Calculated properties

Crystal & Space group & Functional & Result \\
\hline
Gd5Ru2O12 & C2/m & DFT (r2SCAN) & bulk-to-shear modulus ratio 2.33; longitudinal acoustic velocity 5.79 km/s; transverse wave speed cT 3.02 km/s; average acoustic velocity 3.38 km/s; Debye temperature θD 422 K; minimum lattice thermal conductivity κ_min 1.2 W/m·K \\
monoclinic ZrVSi2O7 & C2 & r2SCAN+U & me* (DOS) 2.8 m_e; CB effective density of states at room temperature 1.2e+20 per cm³; energy of the next same-spin conduction band above the lowest conduction band 0.20 eV; valence-band density-of-states effective mass 29 m_e; 300 K effective density of valence-band states NV 4e+21 per cm³; splitting between the top valence band and the next same-spin band 0.00 eV \\